Calculated properties

Within HSE, rhombohedral Zn2Cd3S3Te2 (space group R3m, #160) is found to have an average electron effective mass of 0.15 m_e. rhombohedral La2OSeF2 (space group R-3m, #166) was studied in r²SCAN, where its average electron effective mass equals 1.47 m_e. rhombohedral InGa5ScSb7 (space group R3m, #160) was studied in HSE12s, where its average electron effective mass equals 0.07 m_e. Within r2SCAN+D3(BJ), rhombohedral HfZr3I8 (space group R3m, #160) is found to have an average electron effective mass of 0.53 m_e. Within MS0, rhombohedral CsRb2Au3P2 (space group R-3m, #166) is found to have an average electron effective mass of 0.37 m_e. monoclinic C2I4S2 (space group P21/c, #14) was studied in HSE06+D3(BJ), where its average electron effective mass equals 0.71 m_e. Within TASK, tetragonal PbLaO2Br (space group I4mm, #107) is found to have an average electron effective mass of 0.53 m_e. Within GGA-PBEsol, orthorhombic Ba2SrO3 (space group Cmcm, #63) (remark: doubtful) is found to have an average electron effective mass of 0.61 m_e. Within r²SCAN, BeHgS2 (space group R3m) is found to have an average electron effective mass of 0.17 m_e. Within MN15-L, tetragonal zinc diphosphide (ZnP2) (space group I4122, #98) is found to have an average electron effective mass of 0.30 m_e. tetragonal CsNa2CuO2 (space group I4/mmm, #139) was studied in TASK, where its average electron effective mass equals 0.68 m_e. Within LDA, orthorhombic MgSnPAs (space group I212121, #24) is found to have an average electron effective mass of 0.09 m_e.